Simulation summary

YScIn in P3m1 (superlattice with a 2 + 2 repeat) was studied in GGA-PBE, where its volume equals 25.8 Å³ per atom.
Within DFT-LDA, a 2D slab of dibismuth tritelluride (Bi2Te3) (parallel-stacked bilayer, Te on top of Te) is found to have an electron affinity of 4.57 eV.
Within PBE+D3(BJ), a 2D slab of zinc aluminum sulfide (ZnAl2S4) is found to have a formation energy of -0.94 eV per atom.
In the lab, NiSe (phase not stated) shows a formation enthalpy of -74.893 kJ/mol. hexagonal nickel monoselenide was studied in PET-OMat-S (machine-learned potential), where its formation energy equals -0.23 eV per atom.
A 2D slab of molybdenum(IV) sulfide (MoS2) (parallel-stacked bilayer, S on top of S) was studied in optB86b-vdW, where its electron affinity equals 4.31 eV.
AlGaN2 in P3m1 (2 + 2 superlattice) was studied in HSE06@PBE, where its theoretical band gap equals 4.08 eV.
Within revTPSS, Mn2Ni2SeSTe2 in P3m1 (superlattice with a 1 + 1 repeat) (remark: doubtful) is found to have a magnetic moment of 0.77 μB per atom.
CsSnCl2Br perovskite in P4/mmm was studied in GGA-PBEsol, where its formation energy equals -1.43 eV per atom.